PET-MAD-S 1.6 (machine-learned potential) gives Pb4GeSn3 (space group Cmm2) (+3.6% uniaxial strain along [001], other dimensions held) an energy relative to the unstrained cell of 7.548 meV/atom and a uniaxial stress, positive in tension of 1.783 GPa.

DFT-r2SCAN predicts that intermetallic Sc$_{2}$LiGa$_{3}$ (space group P3m1) has a formation energy of -0.55 eV/atom.